* Ba₂Pb₂SbSe₂Br in I4/mmm: DFT-LDA (remark: doubtful: it includes the strain energy of another functional's geometry) mixing energy relative to Ba₄SbSe₂Br and Pb₄SbSe₂Br in the I4/mmm structure 26.91 meV atom⁻¹
* BaPb3SbSe2Br in Immm: r2SCAN+rVV10 (remark: doubtful: it includes the strain energy of another functional's geometry) mixing energy relative to Ba₄SbSe₂Br and Pb₄SbSe₂Br in the I4/mmm structure 15.61 meV atom⁻¹